Simulation summary

* Rb3Sc2Cl9 (space group R-3c): r²SCAN+rVV10 electron band mass 10.00 m_e